Simulation summary

compound  case  method  remark  result
O vacancy close to the o-HfO2(100)/a-SiO2 heterointerface  3.0 Å into the orthorhombic HfO2 from interface 1, at a site bonded to 4 Hf  hybrid DFT (HSE06)  one site in one model; this method missed its lab check  isotropic Hf-177 hyperfine coupling of the atom with the most spin (charge state +1) 130.3 MHz
amorphous oxide with a metal composition of In:Ga:Zn = 3:2:1  In atom (bonded to 6 O; 3.73 Å from the defect) at interstitial H (charge -1; as H on metal; nearest metals Ga at 1.6 Å, Ga at 2.9 Å, In at 3.0 Å, Zn at 3.5 Å and Ga at 3.5 Å)  DFT (r2SCAN)  not checked against measurements; a learned potential made the glass; usually not the lowest form at this charge; without the cell's charged background, about 0.2 eV higher per unit of positive charge; with the core hole its sign may differ  initial-state In 1s binding-energy shift (relative to its element's mean in the defect-free film) -0.14 eV; initial-state In 1s binding-energy shift (relative to the same atom without the defect) 0.13 eV